Computed values

Q: What does CHGNet 0.3.0 (machine-learned potential) give for InNi7O12 in Im-3?
A: The V/N is 9.6 Å3/atom.

Q: What does rVV10 give for CH3N3O2S in P-1 (+2% uniaxial strain along [001])?
A: The strain-induced change in total energy is 0.109 meV per atom and the stress along the uniaxial loading direction (positive for tension) is 0.136 GPa.

Task: estimate the r2SCAN meta-GGA result for MAX-phase Ti₂AlN.
Answer: N(E) within ~0.2 eV of EF 0.445 states/eV per atom

Task: estimate the r2SCAN+rVV10 result for Zr3RhFe2Al3 in P-62m.
Answer: N(E) within ~0.2 eV of EF 0.722 states/eV per atom

Q: What does SevenNet-l3i5 (machine-learned potential) give for Rb₃SbF₆ in R3, #146 (+1% biaxial strain in the (0001) plane)?
A: The strain-induced change in total energy is 0.703 meV per atom and the half-trace of the in-plane stress tensor (compression negative) is 0.508 GPa.

Task: estimate the r2SCAN meta-GGA result for Nb3MoAl2B2 in P3m1.
Answer: formation energy per atom -0.44 eV per atom

In the lab, HfTiO4 (orthorhombic, Pbcn) shows an optical gap of 3.42 eV (film, annealed, indirect allowed transition, XPS Hf:Ti 0.38:0.62, optical absorption).
Q: What does HSE06 hybrid DFT give for HfTiO4 in P-421m (+0.5% biaxial strain in the (001) plane)?
A: The calculated E_gap is 3.87 eV.

Q: What does r2SCAN meta-GGA give for C₄H₁₄F₂CoN₂O₆ in P2₁/c, #14 (remark: without LO-TO splitting)?
A: The highest-frequency Γ mode without LO–TO splitting is 3639 cm^-1.

Q: What does HISS give for Sc4SbTe4 in C2/m (+2% uniaxial strain along [001])?
A: The V/N is 28.0 Å3/atom.

Task: estimate the GGA-PBEsol result for KFeO₆I in P312, #149 (at 5 GPa).
Answer: magnetic moment per atom 0.22 μB/atom

Q: What does PBEsol+D3(BJ) give for Cu4P3Te4 in P-1?
A: The calculated E_gap is 0.50 eV.

Q: What does r2SCAN meta-GGA give for Bi₃SbTe₃ in P2₁/m, #11?
A: The V/N is 37.6 Å3/atom.

Task: estimate the GGA-PBEsol result for TiNb4 in Fmmm.
Answer: N(E) within ~0.2 eV of EF 1.566 states/eV per atom

Task: estimate the r2SCAN meta-GGA result for FeCuSi in Cmcm.
Answer: N(E) within ~0.4 eV of EF 0.416 states/eV per atom and largest local magnetic moment (spin contribution) 2.410 Bohr magnetons

Q: What does MACE-MPA-0 (machine-learned potential) give for Mo2Ni3Au3 in Pmmn?
A: The softest optical mode frequency at q = 0 (negative if unstable) is 49.10 cm^-1.

Task: estimate the HSE06+D3(BJ) result for C₄H₁₂I₂CuN₂₀ in P4nc, #104.
Answer: magnetic moment per atom 0.03 μB/atom